Calculated properties

Q: What does r2SCAN give for Ga3Re (P42/mnm)?
A: The bulk resistivity times mean free path along the axis where the product is largest is 32.1 ×10⁻¹⁶ Ω m².

Q: What does r2SCAN give for Pd4AgAu5 (P4/mmm)?
A: The DOS(EF) (with SOC) is 0.34 per eV per atom.

Q: What does r2SCAN give for BaLa2CuS5 (I4/mcm)?
A: The DOS at EF is 0.57 per eV per atom.

Q: What does r²SCAN+rVV10 give for UKS2 (R-3m)?
A: The position of the reflectivity dip is 570 nm and the reflectance at the dip is 8 %.

Task: estimate the r2SCAN result for W3Sr5O14 (Cc).
Answer: closest W–O contact distance 1.82 Å and closest Sr–O contact distance 2.41 Å

Q: What does r2SCAN give for iridium (Ir) (R-3m)?
A: The imaginary part of the interband dielectric function at 3 eV is 28 and the imaginary part of the interband dielectric function at 5 eV is 7.1.

Task: estimate the r²SCAN+rVV10 result for antiperovskite La3InN (Pm-3m).
Answer: closest La–N contact distance 2.56 Å and closest La–In contact distance 3.62 Å

Q: What does r²SCAN+U give for MgVAs2O7 (P21/c)?
A: The magnitude of the V quadrupole coupling constant is 3.61 MHz and the V NQR frequency ν_NQR (highest line) is 0.707 MHz.

Task: estimate the r²SCAN+rVV10 result for C10H10Cu2O12 (P21/c).
Answer: average net Bader charge per Cu atom 1.29 e, average net Bader charge per H atom 0.53 e, average net Bader charge per C atom 0.70 e and average net Bader charge per O atom -1.24 e

Task: estimate the r²SCAN+rVV10 result for C9H14BrN (P21).
Answer: me* 2.10 mₑ

Task: estimate the HSE06 result for YNa3I6 (C2).
Answer: calculated band gap Eg 4.2 eV

Q: What does r2SCAN give for MnCoAs2 (Pnnm)?
A: The bulk resistivity times mean free path along the axis where the product is largest is 14.2 ×10⁻¹⁶ Ω m² and the current spin polarization is 71 %.

Task: estimate the r2SCAN result for Zn2LaSb2 (Cmcm).
Answer: average net Bader charge per La atom 1.48 e, average net Bader charge per Zn atom 0.11 e and average net Bader charge per Sb atom -0.84 e

Task: estimate the r2SCAN result for Zn5Au5Ca2 (Pmmm).
Answer: DOS(EF) (with SOC) 0.38 per eV per atom

Q: What does r²SCAN+U give for WMnO3F2 (Cmcm)?
A: The second-order elastic constant C11 is 274 GPa, the second-order elastic constant C12 is 72.1 GPa, the second-order elastic constant C13 is 65.4 GPa, the second-order elastic constant C22 is 131 GPa, the second-order elastic constant C23 is 72.0 GPa and the second-order elastic constant C33 is 100 GPa.

Q: What does r²SCAN+rVV10 give for C11H18O3 (P21)?
A: The calculated minimum direct energy gap is 4.76 eV.